Simulation summary

ordered CsSnBr₁.₂₅Cl₁.₇₅ in #6; Hartree-Fock (remark: doubtful: the cell and its end members may not have kept one structure); ΔE_mix vs. Pnma CsSnBr₃ and Pnma CsSnCl₃: 1.696 meV atom⁻¹